Compound	Space group	Theory	Remark	ω_max(Γ) [cm-1]
AsSbO4	Pnna	GGA-PBE	without LO-TO splitting	780